Computed values

tetragonal Tb5BS4 in I4/m was studied in r2SCAN+rVV10, where its incompressibility equals 98 GPa.